Computed values

At the DFT (LDA) level, Ag₆Te₂Se₆BrCl (R3m) (remark: doubtful: it includes the strain energy of another functional's geometry) shows a ΔH_mix relative to Ag₃TeSe₃Br (R3m) and Ag₃TeSe₃Cl (R3m) of -0.288 meV per atom.